Simulation summary

K5Ge2Se5 (space group P-1); r2SCAN+rVV10; enthalpy of formation -1.07 eV/atom
Ruddlesden-Popper dicalcium manganate (space group I4$_{1}$/acd); r2SCAN+U; enthalpy of formation -2.78 eV/atom
Ti$_{5}$BaN$_{6}$ (space group P4/nmm); r²SCAN; enthalpy of formation -1.73 eV/atom
Sn$_{4}$Ca$_{4}$Te$_{7}$Se (space group P4mm); r²SCAN; enthalpy of formation -1.11 eV/atom